DFT results

At the r2SCAN level, Co₂₁Hf₂B₆ in No. 225 shows a max. atomic moment of 2.13 Bohr magnetons, a saturation magnetisation μ_0M_s of 1.10 T, a spin polarization ratio at the Fermi energy (absolute value) of 61 % and an energetic preference for ferromagnetism over the lowest-lying alternative ordering of 20 meV per magnetic atom.
At the r2SCAN level, Al4Mo2O9 in P-3c1 shows a max. atomic moment of 0.95 Bohr magnetons, a saturation magnetisation μ_0M_s of 0.00 T and an energetic preference for ferromagnetism over the lowest-lying alternative ordering of -66 meV per magnetic atom.
At the r2SCAN level, Ti₈Na₂Cs₃O₁₈ in No. 6 (remark: the magnetic order is undecided) shows a max. atomic moment of 0.26 Bohr magnetons, a saturation magnetisation μ_0M_s of 0.00 T, a spin polarization ratio at the Fermi energy (absolute value) of 4 % and an energetic preference for ferromagnetism over the lowest-lying alternative ordering of -1.8 meV per magnetic atom.
According to r2SCAN+U, VMg₁₀O₁₂ in No. 5 (remark: the magnetic order is undecided) has a max. atomic moment of 0.81 Bohr magnetons, a saturation magnetisation μ_0M_s of 0.05 T and an energetic preference for ferromagnetism over the lowest-lying alternative ordering of 0.0 meV per magnetic atom.